r2SCAN run on TaMoCN [Imm2] finished: volume per atom = 10.6 Å^3/atom
HSE06 run on Na2CaHfTe4 [P2/m], biaxially strained by -0.8% in the (001) plane finished: volume per atom = 30.3 Å^3/atom